| Formula | Symmetry | Functional | Remark | Highest zone-center phonon frequency [cm⁻¹] |
|---|---|---|---|---|
| C6H8F4Hg2N2 | P-1 | HSE06+D3(BJ) | without LO-TO splitting | 3246 |